DFT results

When In3Al3AsP5 in Cm is calculated with PBEsol+D3(BJ) (remark: doubtful: it includes the strain energy of another functional's geometry), the excess enthalpy over a mechanical mixture of Cm InAlAs2 and Cm InAlP2 is 3.306 meV per atom.